1. β-Si3N4(0001) with NH2 and NH coverages of 6.0 and 6.0 nm⁻², band of the N-H stretch of NH bonded to two Si (one mode per cell) at the reacting site after the step N-H* + HfCl4 → N-HfCl3* + HCl, in-plane cell area of 1.5 nm²: r2SCAN+rVV10 (remark: such values missed their lab check in r2SCAN+rVV10; the product may have lower forms) harmonic normal-mode frequency 3521 1/cm, anharmonic frequency (Morse estimate) 3362 1/cm, harmonic wavenumber ν̃ of the deuterated analogue (D instead of H) 2572 1/cm
2. α-cristobalite SiO2(101) surface with 4.9 single silanol groups per nm², band of the Si-O stretch of OH bonded to Hf and Si (one mode per cell) at the reacting site after the step O-HfCl3* + HCOOH → O-HfCl2(O2CH)* + HCl (earlier: HfCl4 binds at O-H and loses Cl as HCl), in-plane cell area of 1.6 nm²: GGA-PBEsol (remark: such values missed their lab check in r2SCAN+rVV10; another conformer than in r2SCAN+rVV10; the product may have lower forms) harmonic normal-mode frequency 800 1/cm
3. hydroxylated α-Al2O3(0001) slab bearing 15.3 bridging OH per square nanometer of surface, band of the bend of CH bonded to two C and Ru (the 2nd highest in wavenumber of 7 such; one mode per cell) at the reacting site after the step Ru(chd)(CO)3 → Ru(chd)(CO)2* + CO (chd = 1,3-cyclohexadiene), in-plane cell area of 1.4 nm²: r2SCAN+rVV10 (remark: such values missed their lab check in r2SCAN+rVV10; the product may have lower forms) harmonic normal-mode frequency 1358 1/cm
4. zinc-blende GaAs in F-43m, Ga on As's site next to N on As's site, charge 0, Cs symmetry, local vibrational mode: the 2nd highest of 3: PBEsol at r2SCAN's lattice (remark: the ground state's spin is unsure; another spin is lower in r2SCAN) harmonic mode frequency ω (64-site supercell, Brillouin zone sampled at one point) 423 1/cm
5. wurtzite gallium nitride, pair made of Mg on the Ga site and a F interstitial defect, charge 0, Cs symmetry, local vibrational mode: the highest of 6, mainly a stretch of N-F: HSE06 at r2SCAN's lattice mode frequency (harmonic) 939 1/cm
6. OH-functionalized Si(111) surface with one group bonded to each top-layer Si, band of the torsion of OH bonded to Si (2 modes per cell) at the reacting site after the step O-H* + HfCl4 → O-HfCl3* + HCl, in-plane cell area of 1.2 nm²: r2SCAN+rVV10 (remark: an idealized termination; the product may have lower forms) intensity-weighted ⟨ν̃_harm⟩ 497 1/cm, harmonic wavenumber ν̃ of the deuterated analogue (D instead of H) 353 1/cm
7. cubic indium oxide, pair made of Mo on the In site and an O interstitial, charge +1, C1 symmetry, local vibrational mode: the 3rd highest of 6, mostly of atoms other than the defect's O: HSE06 at r2SCAN's lattice (remark: its lab check passed, but had no case like this) mode frequency (harmonic) 685 1/cm
8. adsorbate-free Mo(110), band of the Ti-Cl stretch of Cl bonded to Mo and Ti (one mode per cell) at the reacting site after the step TiCl3* → TiCl2* + Cl* (earlier: TiCl4 dissociates at its bond to Cl), in-plane cell area of 1.1 nm²: rev-vdW-DF2 (remark: such values missed their lab check in r2SCAN+rVV10; the product may have lower forms) harmonic normal-mode frequency 352 1/cm
9. hydroxylated monoclinic HfO2(-111), with 2.3 terminal OH and 2.3 bridging OH per nm², gain peak (mostly the antisymmetric deformation of CH3 bonded to C; the higher in wavenumber of 2 such) in the infrared difference spectrum (after less before, reacting groups only, field normal to the surface, 20 cm-1 line width) of the step O-H* + GaEt3 → O-GaEt2* + C2H6, 1.3 nm² cell: r2SCAN+rVV10 (remark: such values missed their lab check in r2SCAN+rVV10; the product may have lower forms) harmonic normal-mode frequency 1490 1/cm
10. bare p(2x2) Ge(100) slab with buckled Ge–Ge dimers, band of the Mo-O stretch of O bonded to Ge and Mo (one mode per cell) at the reacting site before the step MoO2Cl* → MoO2* + Cl* (earlier: MoO2Cl2 dissociates at its bond to Cl), in-plane cell area of 1.3 nm²: rev-vdW-DF2 harmonic normal-mode frequency 668 1/cm
11. adsorbate-free Ir(111), band of the Ir-Si stretch of Si bonded to three C and Ir (mixed with the skeletal bend at Si bonded to three C and Ir; one mode per cell) at the reacting site before the step Cl* + SiMe3* → SiMe3Cl (earlier: SiMe3Cl dissociates at its bond to Cl), in-plane cell area of 1.0 nm²: r2SCAN+rVV10 (remark: such values missed their lab check in r2SCAN+rVV10) harmonic normal-mode frequency 314 1/cm, harmonic wavenumber ν̃ of the deuterated analogue (D instead of H) 288 1/cm
12. adsorbate-free Ru(0001), band of the up-and-down vibration of H bonded to three Ru (mixed with the in-plane vibration of H bonded to three Ru; one mode per cell) at the reacting site after the step BH3 → BH2* + H*, in-plane cell area of 1.0 nm²: rev-vdW-DF2 (remark: such values missed their lab check in r2SCAN+rVV10; the product may have lower forms) harmonic normal-mode frequency 1222 1/cm
13. amorphous InGaZnO4 with 6.9 OH/nm², band of the torsion of OH bonded to Ga (mixed with the Ga-O stretch of O bonded to two Ga and two Zn; one mode per cell) at the reacting site before the step O-H* + O-ZnEt* → (O)2Zn* + C2H6 (earlier: ZnEt2 binds at O-H and loses Et as C2H6), in-plane cell area of 1.2 nm²: r2SCAN+rVV10 (remark: such values missed their lab check in r2SCAN+rVV10; one small patch, and a learned potential made the glass) harmonic normal-mode frequency 496 1/cm, harmonic wavenumber ν̃ of the deuterated analogue (D instead of H) 363 1/cm
14. clean Si0.5Ge0.5(001)-2×1 slab, band of the Si-C stretch of CH3 bonded to Si (mixed with the wag of SiH2 bonded to C and Si; one mode per cell) at the reacting site after the step SiH3CH3(g) → SiH2CH3* + H* (at the two atoms of one dimer (bare Si and bare Si)), in-plane cell area of 2.5 nm²: r2SCAN+rVV10 (remark: the product may have lower forms) harmonic normal-mode frequency 708 1/cm, harmonic wavenumber ν̃ of the deuterated analogue (D instead of H) 630 1/cm
15. zinc-blende cadmium telluride, pair made of a Cd monovacancy and a H interstitial defect, charge +1, Cs symmetry, local vibrational mode: the highest of 3 found about its light atoms, mainly a stretch of Te-H: r2SCAN meta-GGA mode frequency (harmonic) 2077 1/cm, harmonic mode frequency ω (64-site supercell, Brillouin zone sampled at one point) 2075 1/cm, harmonic LVM frequency ω after D-for-H substitution at the defect 1475 1/cm
16. zinc-blende ZnS(110), with one H2S for each top Zn, a third of them split into SH and H, band of the S-H stretch of hydrogen-bonded SH2 bonded to Zn (the higher in wavenumber of 2 such; one mode per cell) at the reacting site before the step S-H* + MoO2Cl2 → S-MoO2Cl* + HCl, 1.2 nm² cell: r2SCAN+rVV10 harmonic normal-mode frequency 2247 1/cm, harmonic wavenumber ν̃ of the deuterated analogue (D instead of H) 1615 1/cm
17. A-type lanthanum oxide, pair made of a H interstitial defect and an O interstitial, charge +1, at a 6-fold site of O, C1 symmetry, local vibrational mode: the 3rd highest of 4, mainly a stretch of O-O: RPBE at r2SCAN's lattice (remark: its lab check passed, but had no case like this) mode frequency (harmonic) 869 1/cm
18. monoclinic zirconia in P21/c, monoclinic, pair made of Si on the Zr site and a F interstitial defect, charge -1, C1 symmetry, local vibrational mode: the 2nd highest of 4, mainly a stretch of O-Si: PBEsol at r2SCAN's lattice (remark: its lab check passed, but had no case like this) mode frequency (harmonic) 1013 1/cm